r2SCAN+rVV10 predicts that tetragonal Ag2Br6Cs3 [I4/mmm, No. 139] has a states at the Fermi level per eV per atom of its element (Ag 4d) of 0.24 and a states at the Fermi level per eV per atom of its element (Br 4p) of 0.16.
r2SCAN+rVV10 gives monoclinic ordered K0.5Na1.5TlI3 [C2/m, No. 12] a volume of 37.4 Å³ per atom.
r2SCAN+U shifted to the HSE06 gap gives trigonal F6LiMoPb [P-31c, No. 163] a refractive index at long wavelengths of 1.66, an electronic permittivity of 2.76, a refractive index at 589 nm of 1.69, a birefringence at long wavelengths of 0.005, a birefringence at 589 nm of 0.005 and a Abbe number of 35.
r2SCAN shifted to the HSE06 gap predicts that rhombohedral Li4SbSe8Y3 [R-3m, No. 166] has a refractive index at 589 nm (across c) of 3.10 and a refractive index at 589 nm (along c) of 2.86.